The reaction [C6H6N]* + GaMe3 → Me* + [C6H6N]GaMe2 (GaMe3 = trimethylgallium) at a full inhibitor layer of aniline (bound by aniline + OH* → C6H6N* + H2O; 4.5 per nm²), less one molecule per cell, on a-Al₂O₃ slab with 7.2 surface OH per nm² (A = 1.11 nm² per cell) was studied in r²SCAN+rVV10 (remark: an unconfirmed saddle; one patch of a glass that a learned potential made; the slab has a lower form), where its Bader charge of the reacting Al atom at the transition state equals 2.52 e, its Bader charge of the reacting N atom at the transition state equals -1.53 e, its Bader charge of the reacting Ga atom at the transition state equals 1.38 e and its Bader charge of the reacting C atom at the transition state equals -0.72 e.